Simulation summary

compound  symmetry  theory  result
chalcopyrite NaPN2  I-42d  PBEsol, with HSE06's band energies  acoustic phonons' share of the holes' resistance, to the nearest 5% 20 %; momentum relaxation time of holes 6 fs; hole mobility along c, where the crystal is tetragonal, trigonal or hexagonal 5 cm²/(V s); hole mobility from full matrix elements, along the best axis 5 cm²/(V s); size of the Seebeck coefficient with 10¹⁸ holes per cm³, by that model 720 μV/K; holes' density-of-states mass on HSE06's bands 7.07 mₑ
MgGa2SnN4  I-42m  PBEsol, with HSE06's band energies  acoustic phonons' share of the holes' resistance, to the nearest 5% 35 %; momentum relaxation time of holes 41 fs; hole mobility along c, where the crystal is tetragonal, trigonal or hexagonal 57 cm²/(V s); hole mobility from full matrix elements, along the best axis 57 cm²/(V s); size of the Seebeck coefficient with 10¹⁸ holes per cm³, by that model 580 μV/K; holes' density-of-states mass on HSE06's bands 2.30 mₑ
magnesium cadmium sulfide MgCd2S3  Cmc21, #36  PBEsol, with HSE06's band energies  acoustic phonons' share of the holes' resistance, to the nearest 5% 15 %; momentum relaxation time of holes 16 fs; hole mobility from full matrix elements, along the best axis 19 cm²/(V s); size of the Seebeck coefficient with 10¹⁸ holes per cm³, by that model 560 μV/K; holes' density-of-states mass on HSE06's bands 1.89 mₑ; weighted hole mobility, the mobility times the density-of-states mass to the power 3/2 44 cm²/(V s)
copper zinc aluminum selenide CuZn2AlSe4  I-42m, #121  PBEsol, with HSE06's band energies  acoustic phonons' share of the holes' resistance, to the nearest 5% 5 %; momentum relaxation time of holes 35 fs; hole mobility along c, where the crystal is tetragonal, trigonal or hexagonal 100 cm²/(V s); hole mobility from full matrix elements, along the best axis 100 cm²/(V s); size of the Seebeck coefficient with 10¹⁸ holes per cm³, by that model 450 μV/K; holes' density-of-states mass on HSE06's bands 0.80 mₑ
BeGeAs2  I-42d  PBEsol, with HSE06's band energies  acoustic phonons' share of the holes' resistance, to the nearest 5% 15 %; momentum relaxation time of holes 150 fs; hole mobility along c, where the crystal is tetragonal, trigonal or hexagonal 660 cm²/(V s); hole mobility from full matrix elements, along the best axis 800 cm²/(V s); size of the Seebeck coefficient with 10¹⁸ holes per cm³, by that model 360 μV/K; holes' density-of-states mass on HSE06's bands 0.41 mₑ
osarsite (OsAsS)  P21/c, #14  PBEsol, with HSE06's band energies  acoustic phonons' share of the holes' resistance, to the nearest 5% 5 %; momentum relaxation time of holes 27 fs; hole mobility from full matrix elements, along the best axis 60 cm²/(V s); size of the Seebeck coefficient with 10¹⁸ holes per cm³, by that model 510 μV/K; holes' density-of-states mass on HSE06's bands 1.50 mₑ; weighted hole mobility, the mobility times the density-of-states mass to the power 3/2 70 cm²/(V s)
T2-MgAl2C2  -  PBEsol, with HSE06's band energies  acoustic phonons' share of the holes' resistance, to the nearest 5% 30 %; momentum relaxation time of holes 21 fs; hole mobility along c, where the crystal is tetragonal, trigonal or hexagonal 140 cm²/(V s); hole mobility from full matrix elements, along the best axis 140 cm²/(V s); size of the Seebeck coefficient with 10¹⁸ holes per cm³, by that model 560 μV/K; holes' density-of-states mass on HSE06's bands 3.19 mₑ
TlSbO3  R-3  PBEsol, with HSE06's band energies  acoustic phonons' share of the holes' resistance, to the nearest 5% 0.00 %; momentum relaxation time of holes 11 fs; hole mobility along c, where the crystal is tetragonal, trigonal or hexagonal 24 cm²/(V s); hole mobility from full matrix elements, along the best axis 24 cm²/(V s); size of the Seebeck coefficient with 10¹⁸ holes per cm³, by that model 450 μV/K; holes' density-of-states mass on HSE06's bands 0.90 mₑ